First-principles data

Compound  Symmetry  System  lab value  Method  Remark  Result
Au6In5Bi  R32  +1.5% uniaxial strain along [1-100]  -  r2SCAN  -  density of states within about 0.4 eV of the Fermi level 0.349 states/eV per atom; energy relative to the unstrained cell 0.463 meV/atom; uniaxial stress, positive in tension 0.528 GPa
TaNiPt  C2/m  at 6 GPa  -  r2SCAN  doubtful: the average over energy may be far from the value at the Fermi level itself, and can even change the other way  density of states within about 0.4 eV of the Fermi level 0.412 states/eV per atom
FeIr3  Pm-3m, no. 221  +1.5% uniaxial strain parallel to [110]  -  OFR2  -  density of states within about 0.4 eV of the Fermi level 1.029 states/eV per atom; largest spin moment on one atom 2.681 μB
Pt10FeNi  P2/m, no. 10  -  -  mBEEF  not the ground state  density of states within about 0.4 eV of the Fermi level 0.828 states/eV per atom; spin polarisation near the Fermi level -13.60 %; largest spin moment on one atom 3.527 μB
MnNi2  Pnma, no. 62  -  -  PBEsol  -  density of states within about 0.4 eV of the Fermi level 1.120 states/eV per atom; largest spin moment on one atom 2.854 μB
Sc4ZrO  C2/c, no. 15  -  -  PBEsol  -  density of states within about 0.4 eV of the Fermi level 1.133 states/eV per atom
Y6N5F  C2/m, no. 12  (001) in-plane biaxial strain of +2%, no out-of-plane cell relaxation  -  optB88-vdW  -  density of states within about 0.4 eV of the Fermi level 0.221 states/eV per atom
FeCuGe  Cmcm, no. 63  cell parameters taken from FeCuSi  -  HSE06  -  density of states within about 0.4 eV of the Fermi level 0.245 states/eV per atom; largest spin moment on one atom 2.880 μB
Mn13Fe3  Amm2  +2.4% biaxial strain in the (100) plane  -  PBEsol  doubtful  density of states within about 0.4 eV of the Fermi level 1.245 states/eV per atom; spin polarisation near the Fermi level -9.56 %; largest spin moment on one atom 1.567 μB; energy relative to the unstrained cell 9.872 meV/atom; mean in-plane stress, positive in tension 5.840 GPa
MoSn3S4Se4  Pm, no. 6  -  -  vdW-DF-cx  -  density of states within about 0.4 eV of the Fermi level 0.296 states/eV per atom
Cd5Al2  C2/c, no. 15  cell parameters taken from Ag5Al2  -  PBEsol  -  density of states within about 0.4 eV of the Fermi level 0.344 states/eV per atom
Hf3TaSiGe  C2, no. 5  -  -  r2SCAN  -  density of states within about 0.4 eV of the Fermi level 0.383 states/eV per atom
Sc6SnGeS4  C2/m, no. 12  +2% uniaxial strain parallel to [010]  -  HISS  -  density of states within about 0.4 eV of the Fermi level 0.381 states/eV per atom
Ta2CoIrGe2  Pmc21, no. 26  -  -  rSCAN  doubtful: the average over energy may be far from the value at the Fermi level itself, and can even change the other way  density of states within about 0.4 eV of the Fermi level 0.391 states/eV per atom
Cr3FeCo4  Pmm2, no. 25  -  -  PBEsol  -  density of states within about 0.4 eV of the Fermi level 1.071 states/eV per atom; energy relative to the Fmm2 order 0.240 meV/atom
TiNbMo2N4  P-3m1  on the lattice of HfNbMo2N4  -  r2SCAN  doubtful: the average over energy may be far from the value at the Fermi level itself, and can even change the other way  density of states within about 0.4 eV of the Fermi level 0.557 states/eV per atom
Ni4CuAgIn6  P2/m, no. 10  +1.6% uniaxial strain parallel to [100]  -  r2SCAN  -  density of states within about 0.4 eV of the Fermi level 0.433 states/eV per atom; energy relative to the unstrained cell 1.888 meV/atom; uniaxial stress, positive in tension 1.985 GPa
Hf3TaSe8  R-3m, no. 166  -  -  HSE06+D3(BJ)  -  density of states within about 0.4 eV of the Fermi level 0.213 states/eV per atom
Sr2NiTaO6  Fm-3m  spins ferromagnetic  -  LDA+U  -  density of states within about 0.4 eV of the Fermi level 0.280 states/eV per atom; spin polarisation near the Fermi level 54.80 %; largest spin moment on one atom 1.395 μB
V5Re6Si  Cmmm, no. 65  -  -  r2SCAN  -  density of states within about 0.4 eV of the Fermi level 0.428 states/eV per atom
La  I4/mmm, no. 139  -  -  PBEsol+SOC  -  density of states within about 0.4 eV of the Fermi level 1.604 states/eV per atom
Nb5Si3  P63/mcm  -  -  r2SCAN  -  density of states within about 0.4 eV of the Fermi level 0.643 states/eV per atom
GePb8C3  P3m1, no. 156  (0001) in-plane biaxial strain of +1%  -  HSE06  -  density of states within about 0.4 eV of the Fermi level 0.332 states/eV per atom
Nb2SeS  Cm, no. 8  -  -  LAK  -  density of states within about 0.4 eV of the Fermi level 0.596 states/eV per atom
Ba3CaRu2O9  P-3m1, no. 164  -  -  LDA  -  density of states within about 0.4 eV of the Fermi level 0.608 states/eV per atom
LaAuTiO4  P4/nmm, no. 129  external pressure of 9 GPa  -  r2SCAN  -  density of states within about 0.4 eV of the Fermi level 0.088 states/eV per atom
TaNbAl6  P4/mmm, no. 123  -  -  r2SCAN  -  density of states within about 0.4 eV of the Fermi level 0.150 states/eV per atom
Ru2Ni3PtAl6  P4/mmm, no. 123  -  -  PBEsol  -  density of states within about 0.4 eV of the Fermi level 0.390 states/eV per atom; shear modulus (Hill average) 88.41 GPa; Young's modulus (Hill average) 229.6 GPa; elastic constant C11 263.9 GPa; elastic constant C12 148.2 GPa; elastic constant C13 149.5 GPa
Y3As4  I-43d, no. 220  -  -  MS0  -  density of states within about 0.4 eV of the Fermi level 0.597 states/eV per atom
Ti2V6SiGe3  C2, no. 5  -  -  PBEsol  -  density of states within about 0.4 eV of the Fermi level 0.918 states/eV per atom
Y4Au4SiGe3  Cm, no. 8  (010) in-plane biaxial strain of +2.4%, no out-of-plane cell relaxation  -  r2SCAN  -  density of states within about 0.4 eV of the Fermi level 0.386 states/eV per atom; energy relative to the unstrained cell 15.14 meV/atom; mean in-plane stress, positive in tension 4.616 GPa
Co  P4132  -3.6% biaxial strain in the (001) plane, other dimensions held  unstrained Co (phase not stated): ordered moment = 1.71 μB (for Co, net of 3d and 4s parts, neutron diffraction)  HSE06  -  density of states within about 0.4 eV of the Fermi level 0.310 states/eV per atom; spin polarisation near the Fermi level -42.33 %; largest spin moment on one atom 2.014 μB